First-principles data

1. the gas-phase abstraction Ru(acac)3 + H → Ru(CH3C(O)CHC(CH2)O)(acac)2 + H2, acac: acetylacetonate: ωB97X-D3(BJ) d(C-H) for the reacting bond of reactant 1 1.10 angstrom, Mayer bond order of the first reactant's reacting carbon–hydrogen bond 0.96, first reactant's Hirshfeld charge on ruthenium 0.57 e, Hirshfeld (stockholder) charge on the carbon atom at the site of reaction in the first reactant -0.11 e
2. reactant complex of the gas-phase abstraction Ir(Me-amd)(CO)2 + Cl → Ir(CH3NC(CH2)NCH3)(CO)2 + HCl, doublet; Me-amd: N,N'-dimethylacetamidinate: ωB97X-D3(BJ) length of the C–H bond that is cleaved in the reaction 1.10 angstrom, Mayer bond order of the C–H bond broken in the reaction 0.93, Cl-H bond distance (bond that forms during the reaction) 3.67 angstrom, chlorine-hydrogen bond order from Mayer analysis for the bond that the reaction forms 0.00
3. transition state of the gas-phase abstraction Rh(EtCp)(CO)2 + CH3 → Rh(cyclo[C(CH2CH2)CHCHCHCH])(CO)2 + CH4, reaction path with spin multiplicity 2: ωB97X-D3(BJ) interatomic distance R(C-H) of the cleaving bond 1.33 angstrom, MBO(C–H) for the breaking bond 0.52, incipient C–H bond distance 1.36 angstrom, C–H Mayer bond order (forming bond) 0.55
4. Al(C2H5)3···H pre-reaction complex for gas-phase abstraction leading to Al(CH3CH)(C2H5)2 + H2, 2S+1 = 2: ωB97X-D3(BJ) length of the C–H bond that is cleaved in the reaction 1.10 angstrom, Mayer bond order of the C–H bond broken in the reaction 0.93, hydrogen–hydrogen distance for the bond formed by the reaction 2.87 angstrom, Mayer bond index for the H-H bond formed by the reaction 0.00